Computed values

When tin germanide (Sn5Ge7) (No. 5) (under biaxial strain of -1.5% in the (010) plane) is calculated with MACE-MPA-0 (machine-learned potential), the volume is 25 Å³ per atom.

We ran rev-vdW-DF2 on GaB3N3P (No. 25) (under 2 GPa pressure) and found that its volume is 11 Å³ per atom.

We ran HSE06 on Cs6OCl4 (No. 167) (under biaxial strain of +1% in the (0001) plane) and found that its computed band gap is 3.0 eV.

We ran PBEsol on ruthenium platinum palladium silicide (RuPtPd4Si6) (No. 121) and found that its volume is 16 Å³ per atom.

When lutetium cobalt boride (LuCo4B) (No. 191) (keeping the YCo4B lattice) is calculated with PBEsol, the mean distance to the nearest neighbour is 2.224 Å and the mean distance from the Lu site to its first shell of neighbours is 2.966 Å.

We ran r2SCAN on AuAg (Pmmn) and found that its density of states within about 0.2 eV of the Fermi level is 0.268 states/eV per atom and its mean Fermi velocity is 12.03 10⁵ m/s.

When Li2Zn (P6/mmm) is calculated with PBEsol, the lowest optical phonon at the zone centre (negative if imaginary) is -64.85 cm⁻¹.

We ran revPBE+D3(BJ) on a free-standing 2D crystal of BiSb5Se3Te6 (uniaxial strain of +1.5% parallel to the shortest primitive vector) and found that its electron effective mass is 0.10 electron masses.

We ran PBEsol on GeSiO4 (No. 65) (+2% biaxial strain in (001), no Poisson relaxation) (remark: without LO-TO splitting) and found that its highest zone-center phonon is 828 cm⁻¹.

When β-titanium is calculated with r2SCAN, the density of states within about 0.2 eV of the Fermi level is 2.224 states/eV per atom and the mean Fermi velocity is 3.008 10⁵ m/s.

When tin zinc selenide (Sn2ZnSe3) (No. 139) is calculated with optB88-vdW, the formation energy is -0.5 eV per atom.

We ran PBEsol on GeHfCSn (No. 160) (under 2 GPa pressure) and found that its lattice constant a is 3.648 Å, its lattice constant c is 20.88 Å, its density is 7.903 g/cm³, its mean distance to the nearest neighbour is 2.284 Å, its shortest distance from Hf to its first shell of neighbours is 2.180 Å and its longest distance from Hf to its first shell of neighbours is 2.180 Å.

We ran PET-OMat-S (machine-learned potential) on GdCo2SnGe (I4mm) and found that its shear modulus (Hill average) is 49.41 GPa, its Young's modulus (Hill average) is 126.6 GPa, its elastic constant C11 is 147.8 GPa, its elastic constant C12 is 61.71 GPa, its elastic constant C13 is 75.97 GPa and its elastic constant C33 is 147.1 GPa.

When Ge2VSbTe5 (No. 156) (under biaxial strain of +1.6% in the (0001) plane) is calculated with revPBE, the density of states within about 0.2 eV of the Fermi level is 0.434 states/eV per atom, the spin polarisation near the Fermi level is 88.22 % and the largest spin moment on one atom is 2.185 μB.

When magnesium sulfide (No. 225) (keeping the MgSe lattice) is calculated with GW (G₀W₀@PBE), the computed band gap is 3.8 eV.

We ran PBE+D3(BJ) on WMoS2Se2 (No. 156) (-1% [11-20] uniaxial strain) (remark: doubtful: the gap is so narrow that the bands may be inverted) and found that its hole mass (harmonic mean over directions) is 1.023 m_e.

We ran PET-OMat-S (machine-learned potential) on the Pd-Ni-Al compound PdNi9Al2 (No. 123) (under biaxial strain of -1% in the (001) plane) and found that its energy relative to the unstrained cell is 1.541 meV/atom and its mean in-plane stress, positive in tension is -2.202 GPa.

We ran r²SCAN+D3(BJ) on molybdenum rhenium selenide (MoReSe4) (No. 187) (under 3 GPa pressure) and found that its lattice constant a is 3.282 Å, its lattice constant c is 12.40 Å, its density is 8.584 g/cm³, its mean distance to the nearest neighbour is 2.509 Å, its shortest distance from Mo to its first shell of neighbours is 2.518 Å and its longest distance from Mo to its first shell of neighbours is 2.518 Å.

We ran PBE+U on EuFe4Ga4Al4 (I4/mmm) and found that its largest spin moment on one atom is 6.700 μB.

We ran r²SCAN+rVV10 on In3GaSe3S (P3m1) (+2% biaxial strain in the (0001) plane) and found that its computed smallest direct gap is 0.560 eV.

When RuNi (P4/mmm) (on the lattice of RuIr) is calculated with MS2, the magnetic moment is 0.6 μB per atom.

When α-magnesium is calculated with r2SCAN, the density of states within about 0.2 eV of the Fermi level is 0.386 states/eV per atom, the Drude plasma energy (mean over directions) is 7.405 eV, the Drude plasma energy (in the basal plane) is 7.187 eV, the Drude plasma energy (along c) is 7.823 eV, the resistivity times mean free path, ρλ (mean over directions) is 10.46 10⁻¹⁶ Ω m² and the resistivity times mean free path, ρλ (in the basal plane) is 10.90 10⁻¹⁶ Ω m².

When indium copper oxide (InCu3O2) (No. 166) is calculated with PBE (remark: doubtful: it includes the strain energy of another functional's geometry), the formation energy is -0.4 eV per atom.

We ran r2SCAN on La4LuSc3O12 (P-1) and found that its hole mass (harmonic mean over directions) is 1.156 m_e.